monoclinic InGaZnO4 (IGZO) (P2/m, #10), Au_Ga, no cation disorder, lowest-energy defect geometry at each charge by DD-r²SCAN (remark: not checked against measurements) -> acceptor level (0/1−) above Ev 2.99 eV, pressure coefficient of the (0/-1) charge transition level with respect to the valence band edge 12 meV/GPa, pressure coefficient of the depth of the (0/-1) charge transition level below the conduction band edge 11 meV/GPa
amorphous SiO2 film surface carrying 4.1 fluorine atoms per nm², top Si atom (originally bonded to 3 O and 1 F) carrying 1 acac (the surface has 1 F fewer), surface unit cell of 1.45 nm² by r²SCAN+rVV10 (remark: a state may be metastable; one patch of a glass that a learned potential made) -> atomic charge of Si from Bader analysis 3.36 e, total Bader charge of the ligands -0.81 e, outward displacement Δz of the silicon atom -0.06 angstrom, shortest Si–surface bond length 1.64 angstrom, number of bonds still linking the Si atom to the surface 3